First-principles data

Compound	Space group	System	Method	Result
trisilicon tetranitride (Si<sub>3</sub>N<sub>4</sub>)	P6<sub>3</sub>/m	structure type β-Si<sub>3</sub>N<sub>4</sub>, shear loading on (01-10) parallel to [0001], other σ<sub>ij</sub> = 0	GGA-PBEsol	true shear stress at a shear strain of 1.4% 1.35 GPa; true shear stress at a shear strain of 3.5% 3.36 GPa; true shear stress at a shear strain of 7% 6.62 GPa; true shear stress at a shear strain of 10.5% 9.70 GPa; true shear stress at a shear strain of 14% 12.6 GPa; true shear stress at a shear strain of 17.5% 15.2 GPa
gaseous InCl3(OH2)⁺	-	doublet, cation of: aquatrichloroindium	ωB97X-D3(BJ)	zero-point energy 0.758 eV; lowest harmonic vibrational wavenumber 51 1/cm; max. harmonic vib. freq. 3868 1/cm